Calculated properties

Calculations on CH₂OH adsorbed on the (101̄5) surface of Ru precovered with 2.4 Me-amd per nm² (1.69 nm² cell, Me-amd: N,N'-dimethylacetamidinate) with rev-vdW-DF2 yield a nearest surface Ru distance from adsorbate C of 2.14 Å, a nearest surface Ru distance from adsorbate O of 2.25 Å, a d(C–H) in the adsorbate of 1.10 Å, a d(C–O) in the adsorbate of 1.47 Å and a d(O–H) in the adsorbate of 0.99 Å. With r2SCAN+rVV10//rev-vdW-DF2, we obtain for the reaction Ti(C6H6)2* → Ti(cyclo[CCHCHCHCHCH])(C6H6)* + H* on Si-terminated C54-TiSi2(111) precovered with 3.9 N(CH3)2 per nm² (1.82 nm² cell) (remark: the same calculation in rev-vdW-DF2 missed its lab check on clean surfaces' barriers; the surface itself rearranges; the layer rearranges into a higher form than its reference, and a lower one may exist; the search may have missed a lower arrangement of the layer; it binds differently on the clean surface) a coverage-induced shift of the transition-state energy from its clean-surface value, both relative to the gas phase of 1.82 eV. With RPBE on rescaled r2SCAN geometries, we obtain for a freestanding 0.33 nm thick membrane with (101) surface orientation, made of Pt₂Si (I4/mmm) ([010] transport at 300 K, 3 atomic layers, two Pt-terminated surfaces with an as-cut outer Pt–Si interlayer distance of 0.82 Å) (remark: not checked against measurements) a width-normalized ballistic conductance at ΔEF = -0.2 eV of 4.54 G₀/nm, a width-normalized ballistic conductance at ΔEF = -0.1 eV of 4.66 G₀/nm, a width-normalized ballistic conductance at ΔEF = +0.1 eV of 3.20 G₀/nm and a width-normalized ballistic conductance at ΔEF = +0.2 eV of 2.56 G₀/nm. Calculations on the ligand transfer F* + BI3 → I* + BFI2, which hands I to a top Si atom (originally bonded to 3 O and 1 F) on alpha-cristobalite SiO₂ (101) surface bearing 4.9 F per square nanometre (surface unit cell of 1.63 nm²) with rev-vdW-DF2//r2SCAN+rVV10 (remark: not checked against measurements) yield a ΔE_ads before reaction (negative if bound) of -0.33 eV, a ΔEr from isolated reactants to desorbed products of -0.05 eV, an energy change from the separated reactants to the products as adsorbed, desorption not included of -0.37 eV and a desorption energy of the gaseous reaction product of 0.32 eV. Calculations on interstitially incorporated Mo in amorphous Si₄O₅N₂ (charge q = 0, average of all cells) with DFT (r2SCAN) (remark: a learned potential made the glass) yield a Bader charge of Mo at the transition state of migration of 1.06 e and a strain energy of the glass at the transition state of migration of 4.22 eV. Calculations on vacancy-assisted cadmium migration in AlIr (Pm3̄m) (Al-site substitutional–vacancy pair, vacancy also on the Al site) with optB86b-vdW on r2SCAN geometries (remark: the same calculation in r2SCAN missed its lab check) yield an extrinsic diffusion activation energy (fixed vacancy concentration) of 2.23 eV. Calculations on the band of the rock of CH3 bonded to N (the higher in wavenumber of 2 such; one mode per cell) at the reacting site after the step SiMe3(NMe2) → SiMe3* + NMe2* on bare m-HfO₂(1̄11) (1.3 nm² supercell) with r2SCAN+rVV10 (remark: not checked against measurements; the product may have lower forms) yield an out-of-plane IR intensity per cell of 5.8 km/mol. Calculations on an H atom (of a hydroxyl; nearest O at 0.972 and 1.93 Å; its O has Zn at 2.09 Å (which has 5 O), In at 2.21 Å (6 O), In at 2.39 Å (6 O)) at interstitial H (charge -1; as a hydroxyl; nearest metals In at 2.5 Å, In at 2.6 Å, Zn at 2.6 Å, Zn at 2.7 Å and Zn at 2.7 Å) in amorphous 3:1:2 indium-gallium-zinc oxide with HSE06 on r2SCAN geometries (remark: such values missed their lab check, which had only other elements; a learned potential made the glass; metals trap two of the electrons, and in HSE06 such forms are almost never as stable as charge +1; includes a lasting rearrangement of the glass) yield a C_Q(²H) of 0.277 MHz and a quadrupolar asymmetry of 0.06. With r2SCAN+rVV10//rev-vdW-DF2, we obtain for the decomposition of the NH adsorbate to H and N adatoms on iridium (100) (remark: the same calculation in rev-vdW-DF2 missed its lab check) an activation energy from the adsorbed reactant of 1.22 eV. Calculations on the reaction In(N2H4)2* + 3 F* → In vacancy + InF3(N2H4)2(g) at a top In atom (originally bonded to 3 O and 3 F) on bixbyite-structure In₂O₃(111) fluorinated to 3.4 F per nm² (surface unit cell of 1.78 nm²) with RPBE//r2SCAN+rVV10 (remark: not checked against measurements; a state may be metastable) yield a desorption energy (E_des) of the etch product of 0.57 eV. Calculations on the gas-phase protolysis MoO2Br2 + PH3 → MoO2(PH2)Br + HBr with ωB97X-D3(BJ) yield a r(Mo–Br) of the reacting bond in the first reactant of 2.38 Å, a Mayer bond order of the reacting Mo-Br bond in the first reactant of 1.03, a Hirshfeld charge of Mo in the first reactant of 0.83 e, a r(H-P) for the reacting bond of reactant 2 of 1.42 Å and a Mayer bond order (MBO) of the reactive H–P bond in the second reactant of 0.98. With PBE0-D3(BJ) on r2SCAN+rVV10 geometries, we obtain for the reaction Ge-S + NH3 → Ge-NH2 + H-S of one molecule with one Ge-S bond in GeS₂ in the amorphous state (single site chosen for a low-energy product: bond length 2.42 Å, Ge under attack with 2 S neighbors, departing S with 2 Ge neighbors and a bond angle of 89°) (remark: a learned potential made the glass; the highest of 2 saddles) a calculated Γ-point band gap of the cell at the transition state of 3.11 eV. Calculations on a near-interface As vacancy at Al₂O₃ on cation-terminated In₀.₅Ga₀.₅As(001) (4.9 Å beneath interface 1 in In₀.₅Ga₀.₅As, upper cation-terminated (001) In₀.₅Ga₀.₅As–Al₂O₃ interface) with HISS (remark: one site in one model; a metastable level in HSE06; the same calculation in HSE06 missed its lab check) yield an Et − Ev (+3/+2), In₀.₅Ga₀.₅As of 0.20 eV. Calculations on Gd on Pb's site in Pb2ZrTiO6 (R3m) (on the 3a site with 9 O neighbours at a mean 2.77 Å) with DFT (r2SCAN) yield a Bader charge of the Gd atom in charge state +1 of 2.24 e. Calculations on the ledge along [11̄0] on the (110)-oriented surface of Cu (Fm3̄m) (no reconstruction, monolayer-high, from the (5 5 1̄) vicinal surface with 8.9 Å wide terraces) with LDA on rescaled PBEsol geometries (remark: the same calculation in r2SCAN+rVV10 missed its lab check) yield a step energy per repeat unit along the edge of 9 meV. With HSE06-D3(BJ)//r2SCAN+rVV10, we obtain for the ligand transfer F* + SOCl2 → Cl* + SOFCl, which hands Cl to a top Zn atom (originally bonded to 5 F) on ZnF₂ surface with (110) orientation (surface unit cell of 1.65 nm²) (remark: r2SCAN+rVV10 missed its lab check on barriers; a lower path may exist; a more strongly bound state lies off this path) an overall barrier including desorption (largest rise from any state to a later one) of 0.84 eV.